## orthorhombic ordered Sc$_{7}$Hf$_{0.5}$Zr$_{0.5}$ [Amm2, orthorhombic]
r2SCAN results
states at the Fermi level: 0.86 per eV per atom

## triclinic C$_{11}$H$_{4}$F$_{3}$NS [P$\bar{1}$, triclinic]
r2SCAN + SOC results
valence spin splitting: 0.00 meV
valence spin splitting coefficient α: 0.00 eV Å
conduction spin splitting: 0.00 meV
conduction spin splitting coefficient α: 0.00 eV Å

## triclinic Sn$_{3}$Ca$_{5}$S$_{11}$ [P$\bar{1}$, triclinic]
r2SCAN+rVV10 results
formation energy: -1.47 eV per atom

## CaTiF6 [R-3]
r2SCAN shifted to the HSE06 gap results
refractive index at long wavelengths: 1.46
electronic permittivity: 2.14
refractive index at 589 nm: 1.48
birefringence at long wavelengths: 0.002
birefringence at 589 nm: 0.002
Abbe number: 52

## orthorhombic Zn$_{3}$Pt$_{4}$Fe [Pmma, orthorhombic]
r2SCAN results
states at Fermi level with spin-orbit coupling: 0.32 per eV per atom
cohesive energy with spin-orbit coupling: 4.20 eV/atom

## orthorhombic Bi$_{3}$RbO$_{4}$I$_{2}$ [Amm2, orthorhombic]
r2SCAN shifted to the HSE06 gap results
onset of direct absorption at 1 per μm: 3.03 eV
calculated onset above band gap: 0.44 eV
onset of direct absorption at 10 per μm: 3.62 eV
direct absorption at 589 nm: 0.00 per μm
efficiency of an ideal solar cell 0.5 μm thick by direct absorption: 3.5 %

## monoclinic Ru$_{2}$Sr$_{2}$CP$_{2}$ [C2/m, monoclinic], 99Ru Mössbauer parameters
r2SCAN results
isomer shift against Ru metal (Ru): -0.14 mm/s
quadrupole coupling (Ru): 0.14 mm/s
field gradient Vzz (Ru): 1.87 ×10²¹ V/m²
field gradient's asymmetry (Ru): 0.86

## monoclinic V$_{2}$CuCaBa$_{2}$F$_{14}$ [C2/c, monoclinic]
r2SCAN+U results
elastic constant (C44): 29.7 GPa
elastic constant (C55): 24.3 GPa
elastic constant (C66): 32.6 GPa
elastic constant (C15): -1.8 GPa
elastic constant (C25): -3.4 GPa
elastic constant (C35): 1.5 GPa

## ScFe4Ru [F-43m]
r2SCAN results
permittivity at 633 nm (ε1): -6.9
permittivity at 633 nm (ε2): 34

## orthorhombic AlZn$_{2}$ZrHf [Amm2, orthorhombic]
r2SCAN results
states at the Fermi level per eV per atom of its element (Hf 5d): 0.74
states at the Fermi level per eV per atom of its element (Zr 4d): 0.81
states at the Fermi level per eV per atom of its element (Zn 3d): 0.017
states at the Fermi level per eV per atom of its element (Al 3p): 0.17

## FeCoRh6 [P4/mmm]
r2SCAN results
states at the Fermi level per eV per atom of its element (Fe 3d): 0.35
states at the Fermi level per eV per atom of its element (Co 3d): 0.68
states at the Fermi level per eV per atom of its element (Rh 4d): 0.82

## Ba4YCu3O9 [Pm-3n]
r2SCAN results
nearest neighbours (Cu–O): 1.82 Å
nearest neighbours (Y–O): 2.21 Å
nearest neighbours (Ba–O): 2.85 Å